DFT results

## w-aluminum nitride, Ge_Al-V_N, charge -1, spin 1/2, about Cs symmetry, nucleus: Ge with 3 N at 1.98 to 2.01 Å, part of the defect, 2.86 Å from the atom with the most spin
PBEsol on HSE06 geometries results
remark: this charge is never the stable one
⁷³Ge quadrupolar coupling constant: 44.9 MHz
N↑ − N↓ in the atom's Voronoi cell: 0.097 electrons

## diamond (carbon), Ge_C-O_C, charge -1, spin 1/2, about C1 symmetry, nucleus: Ge with 1 O at 1.71 Å and 4 C at 1.81 to 2.24 Å, part of the defect, 2.57 Å from the atom with the most spin
r²SCAN on HSE06 geometries results
⁷³Ge quadrupolar coupling constant: -38.6 MHz
N↑ − N↓ in the atom's Voronoi cell: 0.002 electrons

## β-silicon nitride, Ge_Si-Hf_Si, charge -1, spin 1/2, about C1 symmetry, nucleus: Ge with 4 N at 1.79 to 1.83 Å, part of the defect, 3.33 Å from the atom with the most spin
HSE06 results
remark: this charge is never the stable one
⁷³Ge quadrupolar coupling constant: 21.1 MHz
nuclear quadrupole coupling asymmetry η: 0.72
N↑ − N↓ in the atom's Voronoi cell: 0.002 electrons
p-projected spin magnetization within the atom's PAW sphere: 0.001 electrons
atomic d spin population ρd (PAW sphere): 0.001 electrons

## argutite (germanium dioxide), Si_Ge-V_O, charge +1, spin 1/2, about C2v symmetry, nucleus: Ge with 6 O at 1.88 to 1.93 Å, 3.41 Å from the atom with the most spin
DD-PBE0 on HSE06 geometries results
remark: this charge is never the stable one
⁷³Ge quadrupolar coupling constant: 17.4 MHz
N↑ − N↓ in the atom's Voronoi cell: 0.020 electrons